The (100) surface of CuNiCo2 in I4/mmm (6.9 Å thick layer) was studied in SevenNet-l3i5 (machine-learned potential), where its specific surface energy equals 2.2 J/m2. The (110) surface of FeRu in P4/mmm (7.3 Å film) was studied in MACE-MPA-0 (machine-learned potential), where its specific surface energy equals 2.3 J/m2. Within PW91, the (100) surface of AlSc5N6 in C2/m (14.2 Å thick layer) (remark: doubtful: it includes the strain energy of another functional's geometry) is found to have a specific surface energy of 2.6 J/m2. Within DFT-PBEsol, the (100) surface of Al2NiCo in Pmma (4.0 Å thick layer) is found to have a specific surface energy of 2.1 J/m2. The (11-20) surface of GaAl4Sb5 in R3m (4.4 Å film) was studied in DFT-PBEsol, where its specific surface energy equals 0.5 J/m2. The (100) surface of tetragonal YC2 in I4/mmm (3.6 Å thick layer) was studied in PET-OMat-S (machine-learned potential), where its specific surface energy equals 1.1 J/m2. Within DFT-PBEsol, the (001) surface of KNaTe in Pnma (9.4 Å film) (remark: doubtful: it includes the strain energy of another functional's geometry) is found to have a specific surface energy of 0.3 J/m2. The (10-11) surface of Al2SrSi2 in P-3m1 (6.5 Å thick layer) was studied in DFT-PBE, where its specific surface energy equals 0.9 J/m2.